Calculated properties

When a Ga atom (neighbours O at 1.83, 1.85, 1.86 and 1.87 Å; nearest metal Zn at 3.08 Å; 2.39 Å from the defect) at interstitial H (charge 0; as H on metal; nearest metals Zn at 1.7 Å, Ga at 2.4 Å, In at 2.7 Å, Zn at 2.8 Å and Ga at 2.9 Å) in a-InGaZnO4 is calculated with DFT (r2SCAN) (remark: a learned potential made the glass; the structure isn't a minimum in HSE06; this form is never the stable one in HSE06), the net s spin on the atom (in its PAW sphere) is -0.002 electrons, the net p spin on the atom (in its PAW sphere) is -0.004 electrons and the net d spin on the atom (in its PAW sphere) is 0.000 electrons.